Task: estimate the transition-state theory on optB88-vdW//r2SCAN+rVV10 result for the reaction O-H* + Ru(tmm)(CO)3 → O-Ru(CO)3(tmm·H)* (Ru(tmm)(CO)3 = tricarbonyl(trimethylenemethane)ruthenium) at a full inhibitor layer of butanoic acid (bound by nPrCOOH + OH* → C4H7O2* + H2O; 0.7 per nm²) on methylated amorphous SiO₂ with 2.8 Si-CH₃/nm² and 1.4 OH/nm² (model of SiOCH) (1.45 nm² cell, gas at 10 Pa) (remark: not checked against measurements; one patch of a glass that a learned potential made; the product can fall back, so it assumes a further step that takes 1 s; the slab may have a lower form; with estimated vibrations).
Answer: log10 of the net rate per site in s⁻¹, ignoring competing reactions (150 °C) -25.9, log10 of the net rate per site in s⁻¹, ignoring competing reactions (250 °C) -23.6 and log10 of the net rate per site in s⁻¹, ignoring competing reactions (350 °C) -22.0

Q: What does transition-state theory on r2SCAN+rVV10 give for the reaction Ru(EtCp)2 → C14H17Ru* + H* (by C-H scission; Ru(EtCp)2 = bis(ethylcyclopentadienyl)ruthenium) at a full inhibitor layer of trichloro(propyl)silane (bound by Si(nPr)Cl3 → SiC3H7Cl* + 2 Cl*; 1.3 per nm²) on bare Ru(0001) slab (1.57 nm² cell, gas at 10 Pa) (remark: not checked against measurements; from a constrained structure, not a true saddle; the inhibitors move aside, over an unknown barrier; with estimated vibrations)?
A: The log10 of the net rate per site in s⁻¹, ignoring competing reactions (150 °C) is 3.4, the log10 of the net rate per site in s⁻¹, ignoring competing reactions (250 °C) is 4.1 and the log10 of the net rate per site in s⁻¹, ignoring competing reactions (350 °C) is 4.1.

Q: What does transition-state theory on optB88-vdW//r2SCAN+rVV10 give for the reaction O-H* + MoF6 → O-MoF5* + HF on β-Si3N4(0001) with 6.0 OH and 6.0 NH per nm² (1.50 nm² cell, gas at 10 Pa) (remark: r2SCAN+rVV10 missed its lab check on sticking probabilities; includes a surface proton's move; the slab has a lower form)?
A: The log10 of the net rate per site in s⁻¹, ignoring competing reactions (150 °C) is -4.9, the log10 of the net rate per site in s⁻¹, ignoring competing reactions (250 °C) is -3.9, the log10 of the net rate per site in s⁻¹, ignoring competing reactions (350 °C) is -3.3 and the log10 of the net rate per site in s⁻¹, ignoring competing reactions (450 °C) is -2.8.

Task: estimate the transition-state theory on r2SCAN+rVV10 result for the reaction OH* + iPrOH → OiPr* + H2O (iPrOH = isopropanol) on amorphous Al2O3 with 7.2 OH per nm² (1.11 nm² cell, gas at 10 Pa) (remark: this method missed its lab check on sticking probabilities; one patch of a glass that a learned potential made; the slab has a lower form).
Answer: log10 of the net rate per site in s⁻¹, ignoring competing reactions (150 °C) 1.5, log10 of the net rate per site in s⁻¹, ignoring competing reactions (250 °C) 1.6, log10 of the net rate per site in s⁻¹, ignoring competing reactions (350 °C) 1.2 and log10 of the net rate per site in s⁻¹, ignoring competing reactions (450 °C) 1.0

Q: What does transition-state theory on r2SCAN+rVV10 give for the reaction WCl5 → WCl4* + Cl* at a full inhibitor layer of butanethiol (bound by BuSH → C4H9S* + ½ H2; 5.6 per nm²) on clean TiN(100) surface (1.78 nm² cell, gas at 10 Pa) (remark: not checked against measurements; from a constrained structure, not a true saddle; other bonds change too; the inhibitors move aside, over an unknown barrier; the product can fall back, so it assumes a further step that takes 1 s; the reference layer relaxed to a lower form; the top may be a constrained point on the way into the layer; with estimated vibrations)?
A: The log10 of the net rate per site in s⁻¹, ignoring competing reactions (250 °C) is -23.2, the log10 of the net rate per site in s⁻¹, ignoring competing reactions (400 °C) is -21.4 and the log10 of the net rate per site in s⁻¹, ignoring competing reactions (550 °C) is -20.2.

Task: estimate the transition-state theory on r2SCAN+rVV10 result for the reaction SiH2(NEt2)2 → C8H21N2Si* + H* (by C-H scission; SiH2(NEt2)2 = bis(diethylamino)silane) on bare Mo(110) slab (1.12 nm² cell, gas at 10 Pa) (remark: this method missed its lab check on sticking probabilities; crowded by its periodic images; with estimated vibrations).
Answer: log10 of the net rate per site in s⁻¹, ignoring competing reactions (150 °C) 4.3, log10 of the net rate per site in s⁻¹, ignoring competing reactions (250 °C) 4.2, log10 of the net rate per site in s⁻¹, ignoring competing reactions (350 °C) 4.2 and log10 of the net rate per site in s⁻¹, ignoring competing reactions (450 °C) 4.2

Task: estimate the transition-state theory on optB88-vdW//r2SCAN+rVV10 result for the reaction MoO2Cl2 → MoO2Cl* + Cl* at a full inhibitor layer of aniline (bound by aniline + OH* → C6H6N* + H2O; 4.2 per nm²) on amorphous HfO₂ with 6.7×10¹⁴ OH/cm² (1.19 nm² cell, gas at 10 Pa) (remark: not checked against measurements; an unconfirmed saddle; in the adsorbed product the ligand only bridges to the surface; one patch of a glass that a learned potential made; the product can fall back, so it assumes a further step that takes 1 s; with estimated vibrations).
Answer: log10 of the net rate per site in s⁻¹, ignoring competing reactions (250 °C) -17.5, log10 of the net rate per site in s⁻¹, ignoring competing reactions (400 °C) -16.7 and log10 of the net rate per site in s⁻¹, ignoring competing reactions (550 °C) -16.1

Task: estimate the transition-state theory on optB88-vdW//r2SCAN+rVV10 result for the reaction [C4H9S]* + Ru(EtCp)2 → EtCp* + [C4H9S]Ru(EtCp) (Ru(EtCp)2 = bis(ethylcyclopentadienyl)ruthenium) at a full inhibitor layer of butanethiol (bound by BuSH → C4H9S* + ½ H2; 6.1 per nm²) on bare Cu(111) slab (1.48 nm² cell, gas at 10 Pa) (remark: not checked against measurements; a surface atom is drawn up, over an unknown barrier; an inhibitor lifts off the surface, over an unknown barrier; from a constrained structure, not a true saddle; includes a rearrangement of the surface; the final products' energy is unknown; the top may be a constrained point on the way into the layer; with estimated vibrations).
Answer: log10 of the net rate per site in s⁻¹, ignoring competing reactions (150 °C) -35.7, log10 of the net rate per site in s⁻¹, ignoring competing reactions (250 °C) -29.0 and log10 of the net rate per site in s⁻¹, ignoring competing reactions (350 °C) -24.4

Task: estimate the transition-state theory on rev-vdW-DF2//r2SCAN+rVV10 result for the reaction Zr(NMe2)4 → C8H23N4Zr* + H* (by C-H scission; Zr(NMe2)4 = tetrakis(dimethylamido)zirconium) at a full inhibitor layer of (dimethylamino)trimethylsilane (bound by SiMe3(NMe2) → SiC5H14N* + ½ H2; 2.0 per nm²), less one molecule per cell, on bare W(110) (1.48 nm² cell, gas at 10 Pa) (remark: not checked against measurements; other bonds change too; with estimated vibrations).
Answer: log10 of the net rate per site in s⁻¹, ignoring competing reactions (150 °C) 4.2, log10 of the net rate per site in s⁻¹, ignoring competing reactions (250 °C) 4.1 and log10 of the net rate per site in s⁻¹, ignoring competing reactions (350 °C) 3.9

Q: What does transition-state theory on rev-vdW-DF2//r2SCAN+rVV10 give for the reaction [C5H14NSi]* + HfCl4 → Cl* + [C5H14NSi]HfCl3* at a full inhibitor layer of (dimethylamino)trimethylsilane (bound by SiMe3(NMe2) → SiC5H14N* + ½ H2; 1.8 per nm²) on bare Pt(111) slab (1.67 nm² cell, gas at 10 Pa) (remark: not checked against measurements; from a constrained structure, not a true saddle; the product can fall back, so it assumes a further step that takes 1 s; the top may be a constrained point on the way into the layer; with estimated vibrations)?
A: The log10 of the net rate per site in s⁻¹, ignoring competing reactions (150 °C) is -5.9, the log10 of the net rate per site in s⁻¹, ignoring competing reactions (250 °C) is -7.1 and the log10 of the net rate per site in s⁻¹, ignoring competing reactions (350 °C) is -8.0.